Relaxed structures from a DFT study of HfCp2Cl2 adsorbed on Mo(110), with half a layer of O in threefold hollows (2×1)

They can include metastable forms and reference structures, such as a clean host or a free molecule. Learned potentials proposed many of the starting structures, and made any amorphous part.

A slab (C10Cl2H10HfMo64O8), relaxed in r2SCAN+rVV10 with the first 32 atoms held:
95
Lattice="10.8912 0 0 -3.6304 10.2683 0 0 0 29" pbc="T T F"
Mo 0.908 1.284 5
Mo 3.63 1.284 5
Mo 6.353 1.284 5
Mo 9.076 1.284 5
Mo 0 3.851 5
Mo 2.723 3.851 5
Mo 5.446 3.851 5
Mo 8.168 3.851 5
Mo -0.908 6.418 5
Mo 1.815 6.418 5
Mo 4.538 6.418 5
Mo 7.261 6.418 5
Mo -1.815 8.985 5
Mo 0.908 8.985 5
Mo 3.63 8.985 5
Mo 6.353 8.985 5
Mo 0 0 7.223
Mo 2.723 0 7.223
Mo 5.446 0 7.223
Mo 8.168 0 7.223
Mo -0.908 2.567 7.223
Mo 1.815 2.567 7.223
Mo 4.538 2.567 7.223
Mo 7.261 2.567 7.223
Mo -1.815 5.134 7.223
Mo 0.908 5.134 7.223
Mo 3.63 5.134 7.223
Mo 6.353 5.134 7.223
Mo -2.723 7.701 7.223
Mo 0 7.701 7.223
Mo 2.723 7.701 7.223
Mo 5.446 7.701 7.223
Mo 3.61 1.3 9.42
Mo 9.056 1.303 9.412
Mo 2.706 3.871 9.446
Mo 8.148 3.867 9.423
Mo 1.814 6.416 9.435
Mo 7.241 6.444 9.441
Mo 0.891 8.998 9.42
Mo 6.353 8.998 9.438
Mo 0.903 1.293 9.478
Mo 6.338 1.293 9.476
Mo -0.007 3.858 9.484
Mo 5.428 3.876 9.484
Mo -0.924 6.437 9.488
Mo 4.534 6.419 9.493
Mo -1.815 8.993 9.495
Mo 3.634 8.989 9.463
Mo 5.337 0.078 11.624
Mo 10.775 0.106 11.603
Mo 4.416 2.62 11.602
Mo 9.863 2.631 11.631
Mo 8.935 5.237 11.616
Mo 2.614 7.759 11.583
Mo 1.811 2.521 11.686
Mo 7.274 2.541 11.673
Mo 0.903 5.085 11.693
Mo 6.346 5.114 11.672
Mo 0.027 7.664 11.684
Mo 5.491 7.73 11.704
Mo 8.087 7.733 11.734
Mo -0.886 10.224 11.685
Mo 4.539 10.261 11.651
Mo 3.459 5.153 11.781
O 1.319 0.896 12.805
O 6.753 0.918 12.807
O 0.365 3.458 12.815
O 5.841 3.457 12.777
O -0.5 6.031 12.817
O -1.326 8.633 12.848
O 4.01 8.638 12.755
O 5.047 6.096 12.983
Cl 6.838 8.05 14.056
H 7.636 4.539 14.192
Cl 3.171 4.557 14.314
H 2.303 7.717 14.481
H 4.412 9.318 14.884
H 5.562 3.109 15.081
C 7.09 4.71 15.108
Hf 5.048 6.222 15.126
C 2.989 7.677 15.314
C 4.092 8.521 15.532
C 6.011 3.945 15.588
H 8.144 6.472 15.968
C 7.369 5.727 16.055
C 2.914 6.767 16.403
H 2.175 5.991 16.524
C 4.73 8.111 16.73
C 5.597 4.504 16.822
C 6.466 5.585 17.122
H 5.611 8.564 17.158
C 3.965 7.057 17.286
H 4.789 4.14 17.439
H 6.436 6.206 18.002
H 4.167 6.537 18.209
